{"compound": "tetragonal C2 Ta1 Ti1", "space_group": "No. 123", "system": "isolated P solute atom", "method": "DFT-r2SCAN", "heat of solution of P on C's site [eV]": 0.53, "heat of solution of P on C's site at saturation [eV]": 1.94, "change of volume by one atom of P on C's site [Å³]": 9.6}